Calculations on the 11 non-hydroxyl O atoms (those within 4 Å of the defect) at interstitial H (charge -1; as a hydroxyl; nearest metals Ga at 2.4 Å, Ga at 2.4 Å, In at 2.6 Å, In at 2.7 Å and In at 2.9 Å) in amorphous phase of InGaZnO$_4$ (3 K/ps quench) with DFT-r2SCAN (remark: not checked against measurements; a learned potential made the glass; metals trap two of the electrons, and in HSE06 such forms are almost never as stable as charge +1; without the cell's charged background, about 0.2 eV higher per unit of positive charge) yield a mean initial-state ΔE$_B$(O 1s) relative to the same atoms with no defect of -0.15 eV.